DFT results

As measured, Bi2O3 (P21/c) has a formation enthalpy of -137.1 kcal/mol (291 K). r²SCAN+rVV10 predicts that tetragonal beta-Bi<sub>2</sub>O<sub>3</sub> has an energy of formation of -1.33 eV per atom. r²SCAN+rVV10 gives AsGe<sub>2</sub>P<sub>3</sub>Zn<sub>2</sub> (C2) a net moment of 0.00 μB per atom. r²SCAN, of the electrons alone, at long wavelengths gives CaF<sub>4</sub>Mg (Cmc2<sub>1</sub>) a birefringence of 0.026 and a refractive index of 1.444. r²SCAN predicts that Ca<sub>2</sub>Cu<sub>3</sub>Si<sub>5</sub> (Ibam) has a highest zone-centre line's slope with pressure of 6.49 cm⁻¹ per GPa, a highest zone-centre line's Grüneisen parameter of 1.46, a highest Raman-active line's slope with pressure of 6.55 cm⁻¹ per GPa, a least Grüneisen parameter of a zone-centre line above 50 cm⁻¹ of 1.03, a bulk modulus under hydrostatic pressure of 92 GPa and a highest vibration at Γ, without the longitudinal shift of 408 cm⁻¹.